{"formula": "Sr2MgSbAs", "sg": "Cmc2_1", "case": "calculated at 600 K", "xc": "r2SCAN+rVV10", "ω at 50% κph accumulation (100 nm grains) [1/cm]": 50, "ω at 90% κph accumulation (100 nm grains) [1/cm]": 106}
{"formula": "barium divanadate", "sg": "P-1", "xc": "r²SCAN", "RMS atomic displacement (Ba, a axis, 298 K) [angstrom]": 0.098, "root-mean-square displacement of barium atoms along b at 298 K [angstrom]": 0.116, "Ba c-axis RMS displacement at 298 K [angstrom]": 0.106, "RMS atomic displacement (V, a axis, 298 K) [angstrom]": 0.087, "root-mean-square displacement of vanadium atoms along b at 298 K [angstrom]": 0.091, "V c-axis RMS displacement at 298 K [angstrom]": 0.091}
{"formula": "Ga5As2PS3", "sg": "Pmm2", "xc": "r²SCAN", "highest linear electro-optical (Pockels) coefficient [pm/V]": 2.49, "maximum electro-optic figure of merit n³r [pm/V]": 53.6, "maximum electro-optic figure of merit n³r/ε (ε along the field) [pm/V]": 4.69}
{"formula": "C4H14O6P2Sn", "sg": "P2_1/c", "case": "electron transport", "xc": "HSE06 + spin-orbit coupling", "S at carrier concentration 1e+18 cm⁻³ and T = 300 K [μV/K]": -614, "S at carrier concentration 1e+19 cm⁻³ and T = 300 K [μV/K]": -417, "S at carrier concentration 1e+20 cm⁻³ and T = 300 K [μV/K]": -228, "S at carrier concentration 1e+21 cm⁻³ and T = 300 K [μV/K]": -80}
{"formula": "LiSmO2", "sg": "P21/c", "xc": "r²SCAN", "position of the strongest infrared absorption band [1/cm]": 271, "maximum IR mode intensity [km/mol]": 601, "infrared intensity sum [km/mol]": 2914, "highest infrared-active longitudinal optical mode frequency [1/cm]": 694}
{"formula": "iron(II) sulphate", "sg": "Pnma", "xc": "r2SCAN+U", "RMS atomic displacement (Fe, a axis, 298 K) [angstrom]": 0.091, "root-mean-square displacement of iron atoms along b at 298 K [angstrom]": 0.086, "Fe c-axis RMS displacement at 298 K [angstrom]": 0.095, "RMS atomic displacement (S, a axis, 298 K) [angstrom]": 0.071, "root-mean-square displacement of sulfur atoms along b at 298 K [angstrom]": 0.080, "S c-axis RMS displacement at 298 K [angstrom]": 0.073}
{"formula": "PdZrF6", "sg": "P-31c", "xc": "r²SCAN", "first moment of the normalized palladium partial phonon density of states [1/cm]": 159, "first moment of the normalized zirconium partial phonon density of states [1/cm]": 231, "first moment of the normalized fluorine partial phonon density of states [1/cm]": 282}
{"formula": "Mg3Fe2O7", "sg": "Cmc21", "xc": "r2SCAN+U", "vibrational free energy at 50 K [meV atom⁻¹]": 69, "vibrational free energy at 100 K [meV atom⁻¹]": 69, "vibrational free energy at 200 K [meV atom⁻¹]": 62, "vibrational free energy at 298 K [meV atom⁻¹]": 49, "vibrational free energy at 600 K [meV atom⁻¹]": -27, "vibrational free energy at 1000 K [meV atom⁻¹]": -183}
{"formula": "CaZnPF", "sg": "P4/nmm", "case": "calculated at 600 K", "xc": "r²SCAN", "Λ_median of heat-carrying phonons [nm]": 8.5, "median vg (heat carriers) [km/s]": 2.6, "median heat-carrier lifetime [ps]": 3.4}
{"formula": "magnesium zinc ruthenium oxide (Mg2ZnRuO6)", "sg": "R3", "xc": "r²SCAN", "remark": "may be too low, without LO-TO splitting", "phonon cutoff frequency [1/cm]": 707}
{"formula": "CaAsP", "sg": "C2", "xc": "r²SCAN", "Ca root mean square displacement (1D RMSD) at 298 K [angstrom]": 0.106, "As root mean square displacement (1D RMSD) at 298 K [angstrom]": 0.094, "P root mean square displacement (1D RMSD) at 298 K [angstrom]": 0.096}
{"formula": "GaSiTe", "sg": "R-3m", "case": "hole transport", "xc": "r2SCAN + spin-orbit coupling", "remark": "The undoped crystal's own electrons and holes change the coefficient by 10 μV/K or more up to 10¹⁸ per cm³ at 900 K, and the second set's often at heavier doping and lower temperature too. Those values hang on the gap, and on giving electrons and holes the same relaxation time. r2SCAN usually makes a gap too narrow. HSE06 gives these bands a gap of 1.08 eV", "peak thermoelectric power factor per relaxation time at 300 K [×10¹⁰ W/(m K² s)]": 3.1, "peak thermoelectric power factor per relaxation time at 600 K [×10¹⁰ W/(m K² s)]": 8.6, "peak thermoelectric power factor per relaxation time at 900 K [×10¹⁰ W/(m K² s)]": 15}